Computed values

An O atom (of a hydroxyl; neighbours Zn at 1.97 Å (which has 4 O), Zn at 2.05 Å (4 O), In at 2.23 Å (6 O); H at 0.988 Å; 0.99 Å from the defect) at interstitial H (charge +1; as a hydroxyl; nearest metals In at 2.3 Å, Zn at 2.4 Å, Zn at 2.4 Å, Ga at 2.7 Å and In at 2.8 Å) in melt-quenched amorphous InGaZnO4 (quench rate 3 K/ps) (broadened by 1 eV, energy scale aligned to the experimental peak of ZnO) was studied in r2SCAN with a full core hole (remark: not checked against measurements; a learned potential made the glass; includes a lasting rearrangement of the glass), where its X-ray absorption cross-section σ at O K-edge peak 1 of 2 equals 1.16 Mb and its O K-edge XANES peak height (absolute cross section, 2nd of 2 peaks) equals 1.15 Mb.